We ran r2SCAN on GeSi3 in #156 (ε_biax = -1% in the (0001) plane) and found that its a-axis lattice constant is 3.827 Å, its c lattice constant is 6.411 Å, its volumetric mass density is 3.204 g/cm3, its mean nearest-neighbour distance is 2.356 Å, its shortest Ge–neighbor distance in the first coordination shell is 2.366 Å and its longest Ge–X distance (X = first-shell neighbor) is 2.409 Å.
When Al2AsSb in #115 is calculated with PBE, the hole eff. mass (directional harmonic avg.) is 0.198 m0.
We ran PET-OMAD-S+D3(BJ) (machine-learned potential) on B3 beryllium selenide (+0.75% uniaxial deformation along [111]) and found that its cell volume per atom is 16.4 Å^3/atom.
We ran SCAN on CoRuSi2 in #123 and found that its density of states within about 0.2 eV of the Fermi energy is 0.404 states/eV per atom and its mean Fermi speed is 4.197 10⁵ m/s.